DFT results

## a-HfO2 (6.7 F/nm²), surface F atom (bonded to 2 Hf; 1.6 Å below the adsorbate-free surface's top heavy atom) beside reacted F2 (split into 2 × F (on Hf)), adsorbed at an areal density of 0.84/nm²
HSE06 ΔSCF on r²SCAN+rVV10 geometries results
remark: its lab check passed, but had no case like this; one small patch, and a learned potential made the glass; the surface is metastable, as it has a lower form; other products may be lower
F 1s core ionization energy (relative to the vacuum level of the surface with no adsorbate, calibrated using one experimental peak): 690.63 eV

## monoclinic ZrO2(010) between TiN(001) electrodes with 5.5 more O per nm², added F atom (bonded to 1 Ti at 2.05 Å and 1 Zr at 2.21 Å with an angle of 154°; 2.1 Å into the monoclinic ZrO2(010) from the electrode's outer plane) at interstitial F (2.1 Å into the monoclinic ZrO2(010) from the electrode's outer plane) in a stack
r²SCAN ΔSCF results
remark: atoms' shifts narrowly missed their lab check; one small model of the interface; includes a wider rearrangement of the stack; the oxide's binding energies are probably too high
Fermi-level-referenced F 1s binding energy (calibrated with one measured line): 684.26 eV

## hydroxylated bixbyite In2O3(111), with 3.4 bridging OH per nm², F atom (bonded to 3 In of the surface) of reacted MoF6 (split into F5MoO (with O from the slab, on In) and F (on In)), coverage 0.56 per nm²
HSE06 ΔSCF on r²SCAN+rVV10 geometries results
remark: its lab check passed, but had no case like this; other products may be lower
F 1s core ionization energy (relative to the vacuum level of the surface with no adsorbate, calibrated using one experimental peak): 689.10 eV

## bare MgO(100), F atom (bonded to 5 Mg of the surface) of reacted hexafluorobutadiene (split into C4F5 (on Mg and O) and F (on Mg)), coverage 0.71 per nm²
HSE06 ΔSCF on r²SCAN+rVV10 geometries results
remark: its lab check passed, but had no case like this; other products may be lower
F 1s core ionization energy (relative to the vacuum level of the surface with no adsorbate, calibrated using one experimental peak): 690.10 eV

## TiO2(001) (anatase, hydroxylated, terminal OH at 4.7 nm⁻²), F atom (bonded to B; one of 3 alike) of intact adsorbed BF3, adsorbed at an areal density of 0.78/nm²
PBEsol ΔSCF on r²SCAN+rVV10 geometries results
remark: its lab check passed, but had no case like this; the real surface's full reconstruction is left out
F 1s core ionization energy (relative to the vacuum level of the surface with no adsorbate, calibrated using one experimental peak): 691.07 eV

## clean β-Si3N4(0001) slab, F atom (in F3W; bonded to W; one of 2 alike) of the adsorbed product of the step WF5* → WF4* + F* (earlier: WF6 dissociates at its bond to F), adsorbed at an areal density of 0.67/nm²
PBEsol ΔSCF on r²SCAN+rVV10 geometries results
remark: its lab check passed, but had no case like this; the surface is metastable, as it has a lower form; the product may have lower forms; less sure, as electrons probably drifted into a level that the hole pulls down
F 1s core ionization energy (relative to the vacuum level of the surface with no adsorbate, calibrated using one experimental peak): 689.80 eV

## TiN(111) with a complete NH monolayer at the would-be N positions, F atom (in F2HN, which has no bond to the surface; bonded to N; one of 2 alike) of reacted NF3 (split into F2HN (with H from the slab, with no bond to the surface) and F (on Ti)), adsorbed at an areal density of 1.08/nm²
PBEsol ΔSCF on r²SCAN+rVV10 geometries results
remark: its lab check passed, but had no case like this; an idealized termination; other products may be lower; a charge-transfer final state, so the main line may lie higher
F 1s BE (vs. EF, one-point calibration to experiment): 686.43 eV

## HfO2 on Si(001) with a nitrided SiO2 interfacial layer, added F atom (bonded to 1 Si at 1.60 Å; 0.9 Å into the amorphous SiO2 from the Si/SiO2 interface at the channel's lower face) at a Si dangling bond (backed by two Si and one O) with added F (charge 0; 0.2 Å into the amorphous SiO2 from the Si/SiO2 interface at the channel's lower face) in a stack
r²SCAN ΔSCF on HSE06 geometries results
remark: atoms' shifts narrowly missed their lab check; one small model of the interface
F 1s BE (vs. Si VBM, calibrated to one measured peak): 685.69 eV